Q: What does optB88-vdW//rev-vdW-DF2 give for an adlayer of chd on Ru(10-15) (1.35 nm² cell, chd: 1,3-cyclohexadiene) (remark: not checked against measurements)?
A: The average chemisorption or physisorption energy per adsorbate at 0.7 per nm², negative if bound is -2.96 eV, the average chemisorption or physisorption energy per adsorbate at 1.5 per nm², negative if bound is -2.77 eV and the average chemisorption or physisorption energy per adsorbate at 3.0 per nm², negative if bound is -2.44 eV.

Q: What does RPBE//rev-vdW-DF2 give for C6H6 adsorbed on Mo(110) (lateral cell area: 1.12 nm²) (remark: not checked against measurements)?
A: The average chemisorption or physisorption energy per adsorbate at 0.9 per nm², negative if bound is -0.94 eV, the average chemisorption or physisorption energy per adsorbate at 1.8 per nm², negative if bound is -0.84 eV and the average chemisorption or physisorption energy per adsorbate at 2.7 per nm², negative if bound is -0.36 eV.

Q: What does rev-vdW-DF2 give for CO adsorbed on Rh(111) (lateral cell area: 1.01 nm²) (remark: lies above a mixture of thinner and denser layers in rev-vdW-DF2)?
A: The average chemisorption or physisorption energy per adsorbate at 13.9 per nm², negative if bound is -1.60 eV.

Task: estimate the optB88-vdW//rev-vdW-DF2 result for AlCl overlayer on θ-CuAl2(001) with Al termination (lateral cell area: 1.46 nm²) (remark: not checked against measurements).
Answer: average chemisorption or physisorption energy per adsorbate at 0.7 per nm², negative if bound -1.64 eV, average chemisorption or physisorption energy per adsorbate at 2.7 per nm², negative if bound -1.86 eV, average chemisorption or physisorption energy per adsorbate at 4.1 per nm², negative if bound -1.84 eV, average chemisorption or physisorption energy per adsorbate at 8.2 per nm², negative if bound -1.87 eV, average chemisorption or physisorption energy per adsorbate at 8.9 per nm², negative if bound -1.76 eV and average chemisorption or physisorption energy per adsorbate at 9.6 per nm², negative if bound -1.69 eV

Q: What does rev-vdW-DF2 give for adsorbed C6H6 on the Si-terminated (112) surface of tetragonal MoSi2 (lateral cell area: 1.65 nm²) (remark: not checked against measurements; at best metastable in rev-vdW-DF2)?
A: The average chemisorption or physisorption energy per adsorbate at 2.4 per nm², negative if bound is -0.61 eV.

Q: What does optB88-vdW//rev-vdW-DF2 give for NO adlayer on Si-terminated CoSi2(111) (lateral cell area: 1.12 nm²) (remark: not checked against measurements)?
A: The average chemisorption or physisorption energy per adsorbate at 0.9 per nm², negative if bound is -1.73 eV.

Task: estimate the r2SCAN+rVV10//rev-vdW-DF2 result for CH3 adsorbed on Pt(111) (lateral cell area: 1.29 nm²).
Answer: average chemisorption or physisorption energy per adsorbate at 10.1 per nm², negative if bound -1.84 eV and average chemisorption or physisorption energy per adsorbate at 10.9 per nm², negative if bound -1.69 eV

Task: estimate the RPBE//rev-vdW-DF2 result for CO adlayer on Si-terminated Mo5Si3(110) (lateral cell area: 1.01 nm²) (remark: not checked against measurements).
Answer: average chemisorption or physisorption energy per adsorbate at 11.9 per nm², negative if bound -0.33 eV

Task: estimate the rev-vdW-DF2 result for CO-covered Si-terminated IrSi(011) (cell axes b < a < c) (lateral cell area: 1.57 nm²) (remark: not checked against measurements).
Answer: average chemisorption or physisorption energy per adsorbate at 0.6 per nm², negative if bound -1.51 eV, average chemisorption or physisorption energy per adsorbate at 2.5 per nm², negative if bound -1.44 eV, average chemisorption or physisorption energy per adsorbate at 5.1 per nm², negative if bound -1.44 eV, average chemisorption or physisorption energy per adsorbate at 10.2 per nm², negative if bound -1.09 eV and average chemisorption or physisorption energy per adsorbate at 12.7 per nm², negative if bound -0.83 eV

Q: What does optB88-vdW//rev-vdW-DF2 give for NH3 adsorbed on Ir(111) (lateral cell area: 1.03 nm²)?
A: The average chemisorption or physisorption energy per adsorbate at 1.0 per nm², negative if bound is -1.28 eV, the average chemisorption or physisorption energy per adsorbate at 1.9 per nm², negative if bound is -1.17 eV, the average chemisorption or physisorption energy per adsorbate at 2.9 per nm², negative if bound is -1.08 eV, the average chemisorption or physisorption energy per adsorbate at 3.9 per nm², negative if bound is -1.01 eV, the average chemisorption or physisorption energy per adsorbate at 4.8 per nm², negative if bound is -0.85 eV and the average chemisorption or physisorption energy per adsorbate at 5.8 per nm², negative if bound is -0.77 eV.

Q: What does r2SCAN+rVV10//rev-vdW-DF2 give for a layer of CO adsorbed on the silicon/titanium-terminated (131) face of TiSi2 in the C54 structure (indexed with a < b < c) (lateral cell area: 1.11 nm²) (remark: not checked against measurements; the surface itself rearranges; a forced packing, past saturation)?
A: The average chemisorption or physisorption energy per adsorbate at 14.5 per nm², negative if bound is -0.76 eV.

Q: What does rev-vdW-DF2 give for an adlayer of NO on Ru/Si-terminated CsCl-type RuSi(110) (0.97 nm² cell) (remark: not checked against measurements)?
A: The average chemisorption or physisorption energy per adsorbate at 1.0 per nm², negative if bound is -2.03 eV, the average chemisorption or physisorption energy per adsorbate at 4.1 per nm², negative if bound is -1.88 eV, the average chemisorption or physisorption energy per adsorbate at 6.2 per nm², negative if bound is -1.79 eV, the average chemisorption or physisorption energy per adsorbate at 8.2 per nm², negative if bound is -1.73 eV, the average chemisorption or physisorption energy per adsorbate at 9.3 per nm², negative if bound is -1.68 eV and the average chemisorption or physisorption energy per adsorbate at 10.3 per nm², negative if bound is -1.55 eV.

Task: estimate the rev-vdW-DF2 result for the CO(ads) layer on NiSi(010) (Ni/Si-term., b < a < c) (lateral cell area: 1.16 nm²) (remark: not checked against measurements).
Answer: average chemisorption or physisorption energy per adsorbate at 0.9 per nm², negative if bound -1.24 eV, average chemisorption or physisorption energy per adsorbate at 3.5 per nm², negative if bound -1.25 eV, average chemisorption or physisorption energy per adsorbate at 5.2 per nm², negative if bound -1.20 eV, average chemisorption or physisorption energy per adsorbate at 6.9 per nm², negative if bound -1.20 eV, average chemisorption or physisorption energy per adsorbate at 8.7 per nm², negative if bound -1.17 eV and average chemisorption or physisorption energy per adsorbate at 10.4 per nm², negative if bound -1.06 eV

Task: estimate the r2SCAN+rVV10//rev-vdW-DF2 result for a layer of CH3 adsorbed on the (001) face of beta-Mo2N terminated by both molybdenum and nitrogen (lateral cell area: 1.08 nm²) (remark: not checked against measurements; the surface itself rearranges; at best metastable in rev-vdW-DF2; lies above a mixture of thinner and denser layers in rev-vdW-DF2).
Answer: average chemisorption or physisorption energy per adsorbate at 12.0 per nm², negative if bound -1.23 eV

Task: estimate the rev-vdW-DF2 result for an adlayer of CO on Si-terminated tetragonal WSi2(112) (1.24 nm² cell) (remark: not checked against measurements; at best metastable in rev-vdW-DF2; lies above a mixture of thinner and denser layers in rev-vdW-DF2).
Answer: average chemisorption or physisorption energy per adsorbate at 3.2 per nm², negative if bound -0.72 eV

Q: What does RPBE//rev-vdW-DF2 give for NH3 adlayer on Al-terminated RuAl(100) (lateral cell area: 1.07 nm²) (remark: not checked against measurements; the program warned about an electronic state)?
A: The average chemisorption or physisorption energy per adsorbate at 5.6 per nm², negative if bound is -0.35 eV and the average chemisorption or physisorption energy per adsorbate at 7.4 per nm², negative if bound is -0.19 eV.

Q: What does r2SCAN+rVV10//rev-vdW-DF2 give for NO-covered Co/Si-terminated CoSi(100) (lateral cell area: 1.17 nm²) (remark: not checked against measurements; the surface itself rearranges; the slab's lower magnetic state isn't used)?
A: The average chemisorption or physisorption energy per adsorbate at 10.2 per nm², negative if bound is -1.75 eV.

Q: What does r2SCAN+rVV10//rev-vdW-DF2 give for C2H4 adlayer on Si-terminated RhSi(011), MnP structure type, axes chosen so that b < a < c (lateral cell area: 1.58 nm²) (remark: not checked against measurements; a forced packing, past saturation)?
A: The average chemisorption or physisorption energy per adsorbate at 6.3 per nm², negative if bound is -0.80 eV and the average chemisorption or physisorption energy per adsorbate at 7.6 per nm², negative if bound is 0.10 eV.

Q: What does r2SCAN+rVV10//rev-vdW-DF2 give for the C6H6-covered Si-terminated TiSi(210) surface (cell axes b < c < a) (lateral cell area: 1.95 nm²) (remark: not checked against measurements)?
A: The average chemisorption or physisorption energy per adsorbate at 0.5 per nm², negative if bound is -0.70 eV, the average chemisorption or physisorption energy per adsorbate at 1.0 per nm², negative if bound is -0.70 eV, the average chemisorption or physisorption energy per adsorbate at 1.5 per nm², negative if bound is -0.69 eV, the average chemisorption or physisorption energy per adsorbate at 2.1 per nm², negative if bound is -0.69 eV, the average chemisorption or physisorption energy per adsorbate at 2.6 per nm², negative if bound is -0.66 eV and the average chemisorption or physisorption energy per adsorbate at 3.1 per nm², negative if bound is -0.65 eV.

Task: estimate the RPBE//rev-vdW-DF2 result for an adlayer of iPr-dad on Al/Ni-terminated NiAl(110) (1.64 nm² cell, iPr-dad: 1,4-diisopropyl-1,4-diazabutadiene) (remark: not checked against measurements).
Answer: average chemisorption or physisorption energy per adsorbate at 0.6 per nm², negative if bound 0.02 eV, average chemisorption or physisorption energy per adsorbate at 1.2 per nm², negative if bound 0.11 eV, average chemisorption or physisorption energy per adsorbate at 1.8 per nm², negative if bound 0.54 eV and average chemisorption or physisorption energy per adsorbate at 2.4 per nm², negative if bound 1.71 eV

Q: What does r2SCAN+rVV10//rev-vdW-DF2 give for CH3-covered Hf/N-terminated HfN(100) (lateral cell area: 1.03 nm²) (remark: not checked against measurements; the surface itself rearranges; a forced packing, past saturation; the program warned about an electronic state)?
A: The average chemisorption or physisorption energy per adsorbate at 12.7 per nm², negative if bound is -1.39 eV.

Task: estimate the optB88-vdW//rev-vdW-DF2 result for CO adsorbed on Co(0001) (lateral cell area: 0.85 nm²) (remark: not checked against measurements; a forced packing, past saturation).
Answer: average chemisorption or physisorption energy per adsorbate at 15.3 per nm², negative if bound -1.27 eV

Q: What does rev-vdW-DF2 give for AlCl-covered Al/Co-terminated CoAl(110) (lateral cell area: 0.91 nm²) (remark: not checked against measurements; lies above a mixture of thinner and denser layers in rev-vdW-DF2)?
A: The average chemisorption or physisorption energy per adsorbate at 2.2 per nm², negative if bound is -3.01 eV, the average chemisorption or physisorption energy per adsorbate at 3.3 per nm², negative if bound is -3.03 eV, the average chemisorption or physisorption energy per adsorbate at 4.4 per nm², negative if bound is -3.06 eV and the average chemisorption or physisorption energy per adsorbate at 5.5 per nm², negative if bound is -3.08 eV.

Q: What does rev-vdW-DF2 give for CH3 adsorbed on Cu(111) (lateral cell area: 0.9 nm²)?
A: The average chemisorption or physisorption energy per adsorbate at 1.1 per nm², negative if bound is -1.63 eV, the average chemisorption or physisorption energy per adsorbate at 3.3 per nm², negative if bound is -1.64 eV, the average chemisorption or physisorption energy per adsorbate at 4.4 per nm², negative if bound is -1.64 eV, the average chemisorption or physisorption energy per adsorbate at 5.5 per nm², negative if bound is -1.62 eV, the average chemisorption or physisorption energy per adsorbate at 6.7 per nm², negative if bound is -1.61 eV and the average chemisorption or physisorption energy per adsorbate at 7.8 per nm², negative if bound is -1.60 eV.